crystal; symmetry; case; functional; remark; mean distance to the nearest neighbour [Å]; distance between the film's outermost nuclei [Å]; shortest distance between two atoms [Å]
ordered Hf₀.₂₅Zr₀.₇₅N; #187; (112̄0)-oriented surface, d_slab = 4.7 Å; DFT (PBEsol); -; 2.107; 3.011; 2.045
Zr2NiZnAl2; C2/m; (010) surface, 7.6 Å film; DFT (PBEsol); -; 2.536; 6.269; 2.309
bcc chromium metal; -; (001)-oriented surface, d_slab = 10.0 Å; DFT (PBE); doubtful; 2.410; 8.276; 2.375
ordered PbS₀.₄Se₀.₆; #12; (110)-oriented surface, d_slab = 16.4 Å; DFT (PBE); -; 2.870; 15.17; 2.692